According to revTPSS, Rb₂Au₂I₃Cl₃ in P1, #1 (remark: doubtful: it includes the strain energy of another functional's geometry) has a ΔH_f of -0.87 eV atom⁻¹.
At the DFT (PBEsol) level, WHfTiVO₈ in P2, #3 shows a ΔH_f of -2.74 eV atom⁻¹.
At the DFT (r2SCAN) level, LiCaMg₃B₃N₆ in R-3m, #166 shows a ΔH_f of -1.05 eV atom⁻¹.
At the DFT (r2SCAN) level, Mo3Ag2 in C2/m shows a ΔH_f of 0.51 eV atom⁻¹.
According to BLYP, YAlO₃ in R-3c, #167 has a ΔH_f of -3.59 eV atom⁻¹. In experiments on YAlO3 (perovskite, Pnma), the formation enthalpy is -1813.4 kJ/mol, or -3.7589 eV/atom (298 K).
At the WC level, AlGaAs2 in Cm shows a ΔH_f of -0.40 eV atom⁻¹.
According to r2SCAN+rVV10, Hf2SSe3 in Pm (remark: doubtful: it includes the strain energy of another functional's geometry) has a ΔH_f of -1.64 eV atom⁻¹.
At the DFT (PBE) level, a sheet of ZrSnS₂TeSe (remark: doubtful: it includes the strain energy of another functional's geometry) shows a ΔH_f of -0.77 eV atom⁻¹.